First-principles data

Within r²SCAN, monoclinic Y6Ge2As3Se (C2/m) is found to have a DOS at E_F of 0.29 per eV per atom. Within r2SCAN+rVV10, orthorhombic TaNi2Te2 (Pnma) is found to have a DOS at E_F of 0.46 per eV per atom. Within r²SCAN, tetragonal Ag3GeS4 (I-42m) is found to have a DOS at E_F of 0.95 per eV per atom. HfCrB4 (Pbam) was studied in r²SCAN, where its DOS at E_F equals 0.27 per eV per atom. orthorhombic La3SnS2 (Immm) was studied in r2SCAN+rVV10, where its DOS at E_F equals 0.38 per eV per atom. Within r²SCAN, tetragonal NbNiPt14 (P4/mmm) is found to have a DOS at E_F of 1.12 per eV per atom. Within r²SCAN, orthorhombic ZrNi5P2 (Immm) is found to have a DOS at E_F of 0.75 per eV per atom. Within r²SCAN, hexagonal La3Co2In4 (P-6) is found to have a DOS at E_F of 0.30 per eV per atom. Within r²SCAN, tetragonal Ca2MgZn3In4 (P-4m2) is found to have a DOS at E_F of 0.38 per eV per atom. hexagonal K6InS4 (P6_3mc) was studied in r2SCAN+rVV10, where its DOS at E_F equals 0.12 per eV per atom. Within r²SCAN, Zr2Ni2Cu2GaAl (P-4m2) is found to have a DOS at E_F of 0.37 per eV per atom. Within r²SCAN, tetragonal La2Pd3InGe4 (P-4m2) is found to have a DOS at E_F of 0.34 per eV per atom. hexagonal ScWB4 (P6/mmm) was studied in r²SCAN, where its DOS at E_F equals 0.26 per eV per atom. Within r²SCAN, monoclinic V4W5Mo4 (C2/m) is found to have a DOS at E_F of 0.46 per eV per atom. Within r²SCAN, orthorhombic Zr2Zn3In (Fmmm) is found to have a DOS at E_F of 0.45 per eV per atom. HfWZn4 (F-43m) was studied in r²SCAN, where its DOS at E_F equals 0.43 per eV per atom. Within r²SCAN, rhombohedral Y4Ag2InAl (R-3m) is found to have a DOS at E_F of 0.60 per eV per atom. Within r²SCAN, orthorhombic ZrIrZn2 (Pmmn) is found to have a DOS at E_F of 0.37 per eV per atom. monoclinic Ca2FeGe2 (C2/m) was studied in r²SCAN, where its DOS at E_F equals 0.16 per eV per atom. hexagonal SrAgAs (P-62m) was studied in r²SCAN, where its DOS at E_F equals 0.005 per eV per atom. Within r²SCAN, orthorhombic Mg3Pt2Zn (Pnma) is found to have a DOS at E_F of 0.30 per eV per atom. Within r²SCAN, Ni4Pd5Cu (P4/mmm) is found to have a DOS at E_F of 1.12 per eV per atom. Co4As3P (Pm) was studied in r²SCAN, where its DOS at E_F equals 0.33 per eV per atom. tetragonal Mg2Ag5Sn (I4/mmm) was studied in r²SCAN, where its DOS at E_F equals 0.28 per eV per atom. Hf2MnRu (P4/mmm) was studied in r²SCAN, where its DOS at E_F equals 0.69 per eV per atom. triclinic PtAg4Au7 (P-1) was studied in r²SCAN, where its DOS at E_F equals 0.24 per eV per atom. monoclinic K4(O2)3 (Cc) was studied in r²SCAN, where its DOS at E_F equals 0.43 per eV per atom. orthorhombic HfVB3 (Cmcm) was studied in r²SCAN, where its DOS at E_F equals 0.19 per eV per atom. Within r²SCAN, AuNbSe2 (P63/mmc) is found to have a DOS at E_F of 0.10 per eV per atom. Within r²SCAN, monoclinic Ba3AuZn3 (C2/m) is found to have a DOS at E_F of 0.77 per eV per atom. hexagonal BaGaSi (P-6m2) was studied in r²SCAN, where its DOS at E_F equals 0.40 per eV per atom. Within r²SCAN, hexagonal Nb2PtZn3 (P6_3/mmc) is found to have a DOS at E_F of 0.63 per eV per atom.